Computed values

Q: What does Stillinger-Weber (force field) give for ordered ZnS₀.₂Te₀.₈ (Imm2, no. 44)?
A: The lowest q = 0 optical phonon frequency ν_opt (minus sign if imaginary) is 53.16 cm⁻¹.

Q: What does HSE06 give for zinc tungsten oxide (P2/c, no. 13) (uniaxially strained by -1% along [010])?
A: The lowest q = 0 optical phonon frequency ν_opt (minus sign if imaginary) is 86.19 cm⁻¹.

Task: estimate the Tersoff (force field) result for ordered Si₀.₁₂₅Ge₀.₈₇₅ (P4̄m2, no. 115) (uniaxially strained by -3% along [110]).
Answer: lowest q = 0 optical phonon frequency ν_opt (minus sign if imaginary) 99.30 cm⁻¹

Q: What does PBEsol give for InGa3P4 (Pm) (at 6 GPa)?
A: The lowest q = 0 optical phonon frequency ν_opt (minus sign if imaginary) is 43.71 cm⁻¹.

Q: What does HSE06 give for Pb₄CGe₃ (P4̄m2, no. 115) ((001) biaxial strain, ε = +3%)?
A: The lowest q = 0 optical phonon frequency ν_opt (minus sign if imaginary) is 30.84 cm⁻¹.

Task: estimate the r²SCAN result for Ni₅Pt (P4/mmm, no. 123) (keeping the CoNi₅ lattice).
Answer: lowest q = 0 optical phonon frequency ν_opt (minus sign if imaginary) 89.95 cm⁻¹

Task: estimate the PET-MAD-S 1.6+D3(BJ) (machine-learned potential) result for SrBi2O4 (C2/m) (+2% uniaxial strain along [001]).
Answer: lowest q = 0 optical phonon frequency ν_opt (minus sign if imaginary) 38.17 cm⁻¹

Q: What does PET-MAD-S 1.6 (machine-learned potential) give for PtZnScMg (P4mm, no. 99)?
A: The lowest q = 0 optical phonon frequency ν_opt (minus sign if imaginary) is 100.2 cm⁻¹.

Task: estimate the HSE06 result for Hf₂Ta₂GeSi (P4mm, no. 99).
Answer: lowest q = 0 optical phonon frequency ν_opt (minus sign if imaginary) 24.22 cm⁻¹

Q: What does r²SCAN+D3(BJ) give for elemental chlorine (P2₁/c, no. 14) (at p = 3 GPa)?
A: The lowest q = 0 optical phonon frequency ν_opt (minus sign if imaginary) is 96.01 cm⁻¹.

Task: estimate the vdW-DF2 result for PbB₂GeO₆ (R3̄, no. 148).
Answer: lowest q = 0 optical phonon frequency ν_opt (minus sign if imaginary) 93.17 cm⁻¹

Q: What does MACE-MPA-0 (machine-learned potential) give for Sn₂NiRuV₂ (I4̄2d, no. 122)?
A: The lowest q = 0 optical phonon frequency ν_opt (minus sign if imaginary) is 79.37 cm⁻¹.

Q: What does rVV10 give for AlGeTe3 (P-31m)?
A: The lowest q = 0 optical phonon frequency ν_opt (minus sign if imaginary) is 52.40 cm⁻¹.

Q: What does PBEsol give for CoCaF₆ (R3̄m, no. 166) (remark: doubtful)?
A: The lowest q = 0 optical phonon frequency ν_opt (minus sign if imaginary) is -39.38 cm⁻¹.

Task: estimate the PBEsol result for Pb5SeTe4 (C2/m).
Answer: lowest q = 0 optical phonon frequency ν_opt (minus sign if imaginary) 36.61 cm⁻¹

Task: estimate the PET-MAD-S 1.6 (machine-learned potential) result for GaZnPtRh (Pmmm, no. 47).
Answer: lowest q = 0 optical phonon frequency ν_opt (minus sign if imaginary) 108.5 cm⁻¹

Task: estimate the PBEsol result for CaAg5Ga (I-4m2).
Answer: lowest q = 0 optical phonon frequency ν_opt (minus sign if imaginary) 42.35 cm⁻¹, phonon-limited basal-plane resistivity at 300 K 17.45 μΩ-cm, phonon-limited resistivity along the c axis at 300 K 19.39 μΩ-cm, dimensionless electron–phonon coupling λ_el-ph 0.447 and mean free path l_e of conduction electrons at 300 K 8.525 nm

Q: What does PET-OMAD-S (machine-learned potential) give for AlGaNSb (Pmc2₁, no. 26)?
A: The lowest q = 0 optical phonon frequency ν_opt (minus sign if imaginary) is 65.58 cm⁻¹.

Q: What does PBEsol give for AlGa₂In₂As₅ (I4̄m2, no. 119) ((001) biaxial strain, ε = +0.8%)?
A: The lowest q = 0 optical phonon frequency ν_opt (minus sign if imaginary) is 46.27 cm⁻¹.

Q: What does r²SCAN give for ZnBeS₂ (Pmn2₁, no. 31)?
A: The lowest q = 0 optical phonon frequency ν_opt (minus sign if imaginary) is 89.43 cm⁻¹, the orientation-averaged phonon thermal conductivity at 300 K is 20.17 W m-1 K-1 and the direction-averaged lattice contribution to the thermal conductivity at 300 K with every element isotopically pure is 21.14 W m-1 K-1.

Q: What does PET-OMat-S (machine-learned potential) give for NiRu₅ (P6̄m2, no. 187) (at p = 20 GPa)?
A: The lowest q = 0 optical phonon frequency ν_opt (minus sign if imaginary) is 89.61 cm⁻¹.

Task: estimate the r²SCAN result for AgPtTi₄ (P4/mmm, no. 123).
Answer: lowest q = 0 optical phonon frequency ν_opt (minus sign if imaginary) 85.52 cm⁻¹

Q: What does r²SCAN give for Zn₂Cd₃S₄Se (R3m, no. 160) (uniaxially strained by -0.5% along [112̄0])?
A: The lowest q = 0 optical phonon frequency ν_opt (minus sign if imaginary) is 26.31 cm⁻¹.

Task: estimate the MACE-MPA-0 (machine-learned potential) result for ordered Co₂Si₀.₅Ge₀.₅ (Imma, no. 74) (keeping the Pd₄SiGe lattice).
Answer: lowest q = 0 optical phonon frequency ν_opt (minus sign if imaginary) -51.38 cm⁻¹

Task: estimate the r²SCAN result for Cd₂Zn₂SeTe₃ (Amm2, no. 38).
Answer: lowest q = 0 optical phonon frequency ν_opt (minus sign if imaginary) 32.49 cm⁻¹

Q: What does HSE06 give for L12 CdPt₃ (keeping the Pt₃In lattice)?
A: The lowest q = 0 optical phonon frequency ν_opt (minus sign if imaginary) is 112.5 cm⁻¹.

Q: What does PBEsol give for PdNiV₄ (Cmmm, no. 65) (under biaxial strain of +3% in the (001) plane, other dimensions fixed)?
A: The lowest q = 0 optical phonon frequency ν_opt (minus sign if imaginary) is 75.13 cm⁻¹.

Task: estimate the GAM result for Cr₂Ta (Fd3̄m, no. 227).
Answer: lowest q = 0 optical phonon frequency ν_opt (minus sign if imaginary) 161.5 cm⁻¹

Task: estimate the LDA result for RhScSe (F4̄3m, no. 216).
Answer: lowest q = 0 optical phonon frequency ν_opt (minus sign if imaginary) 172.7 cm⁻¹

Q: What does PBEsol give for TaGeAs (I4mm, no. 107)?
A: The lowest q = 0 optical phonon frequency ν_opt (minus sign if imaginary) is 163.3 cm⁻¹.

Q: What does PBEsol+D3 give for AlZnAsSe (R3m, no. 160)?
A: The lowest q = 0 optical phonon frequency ν_opt (minus sign if imaginary) is 58.64 cm⁻¹.

Task: estimate the PBEsol result for In4GaAs5 (I-4) (on the lattice of In4GaP5).
Answer: lowest q = 0 optical phonon frequency ν_opt (minus sign if imaginary) 52.70 cm⁻¹